| compound | space group | system | method | remark | result |
|---|---|---|---|---|---|
| In$_{5}$P$_{4}$Sb | I-4m2, no. 119 | -3% biaxial strain parallel to (001) | HSE12 | - | calculated band gap 0.92 eV |
| HfPt2S6 | R-3 | - | vdW-DF3-opt2 | - | formation energy per atom -0.84 eV/atom |
| CuV$_{3}$ | Cmmm, no. 65 | under 5 GPa | LDA | without LO-TO splitting | highest-frequency Γ mode without LO–TO splitting 294 cm^-1 |
| LiNaSO4 | I-4 | - | HSE06 | - | calculated smallest valence-to-conduction band gap at the same k-point 7.611 eV |
| Cu2Hg2In2TeS5 | P1 | - | GGA-PBEsol | - | bulk modulus B$_{0}$ 64 GPa |
| GeKMg$_{3}$P$_{4}$Rb | P2, no. 3 | - | PET-MAD-S 1.6 (machine-learned potential) | - | volume per atom 25.3 A^3/atom |
| Sc2Ni2Te | P-6m2 | on the lattice of Y2Ni2Te | GGA-PBEsol | doubtful | electronic DOS in a window of about ±0.2 eV centered on the Fermi energy 1.304 states/eV per atom |
| zinc-blende GaBi | F-43m | - | r²SCAN | - | volume per atom 32.1 A^3/atom |